DFT results

Q: What does RPBE-D3//r2SCAN+rVV10 give for Hf(OEt)4 adsorbed on amorphous SiO2 with 2.1 OSiMe3 and 2.1 OH per nm² (molecularly adsorbed at 0.69 per nm²) (remark: not checked against measurements; one small patch, and a learned potential made the glass; counts from the monomer, though the vapour can be largely dimers; the surface is metastable, as it has a lower form)?
A: The adsorption energy E_ads (negative = exothermic) is -1.07 eV.

Q: What does rev-vdW-DF2//r2SCAN+rVV10 give for MoCl5 adsorbed on bare monoclinic HfO2(-111) (coverage 0.76 per nm², intact) (remark: not checked against measurements; at best metastable, as a reacted form is lower in r2SCAN+rVV10)?
A: The adsorption energy E_ads (negative = exothermic) is -3.02 eV.

Task: estimate the HSE06-D3//r2SCAN+rVV10 result for SiH4 adsorbed on Si(100)-(2×1), with one NH2 and one H on each dimer, and every NH2 on the same side of the row (coverage 0.85 per nm², intact) (remark: not checked against measurements).
Answer: adsorption energy E_ads (negative = exothermic) -0.27 eV

Q: What does HSE06-D3//r2SCAN+rVV10 give for hexamethyldisiloxane adsorbed on hydroxylated α-Al2O3(0001), with 15.3 bridging OH per nm² (molecularly adsorbed at 0.73 per nm²) (remark: not checked against measurements)?
A: The adsorption energy E_ads (negative = exothermic) is -0.94 eV.